{"formula": "(010)-oriented Ag3SeF2 surface", "sg": "Immm", "case": "outermost layer Ag3SeF2, subsurface Ag3SeF2", "xc": "r²SCAN", "γ_surf [J/m²]": 0.3}
{"formula": "brannerite-type ZnV2O6", "case": "O vacancy, lattice site 4i, frac. coords [0.31, 0, 0.43]", "xc": "r2SCAN with HSE06 band edges", "remark": "further charges may be stable", "unpaired-electron count n_unp at a net charge of +2": 0.00, "unpaired-electron count n_unp at a net charge of +1": 1}
{"formula": "Ca3Ge4", "sg": "P6_3/m", "case": "N on the Ge site, 12i, frac. coords. 0.09 0.35 0.1, growth conditions minimizing the defect's E_form", "xc": "r2SCAN with HSE06 band edges", "remark": "further charges may be stable", "energy of defect formation with the Fermi level at the gap centre [eV]": 1.91}
{"formula": "(01-11)-oriented Er2O2Se surface", "sg": "P-3m1", "case": "outermost layer O, subsurface Er, from the bulk band edges", "xc": "r²SCAN", "remark": "4f levels left out", "CBM depth below vacuum [eV]": 2.6}